Computed values

HSE06 on r2SCAN geometries predicts that a Zn atom (bonded to 4 O at 1.93 to 2.12 Å) in a-GaZnO (Ga:Zn = 1:5) (no defects, quench #4) (remark: such values missed their lab check; a learned potential made the glass) has a ⁶⁷Zn quadrupole coupling C_Q (eQV_zz/h) of 19.1 MHz.